DFT results

| Crystal | Case | Functional | Clamped-ion piezoelectric constant e33 [C/m2] | e33^int [C/m2] | Clamped-ion component C33 of the elastic tensor [GPa] |
|---|---|---|---|---|---|
| In-substituted polar orthorhombic ZrO2 with In on 12.5% of cation sites and 3.12% of the O sites vacant to compensate it | σ = 0, Zr28In4O62 SQS (one configuration), monodomain, direction 1 = longest axis, direction 3 = +P defined from the fluorite structure | r2SCAN+rVV10 | 0.53 | -1.95 | 408 |
| wurtzite Al0.67Sc0.33N with P on 2.08% of the anion sites | stress-free, one quasi-random Al32Sc16PN47 cell, single domain | r2SCAN+rVV10 | -0.49 | 2.94 | 361 |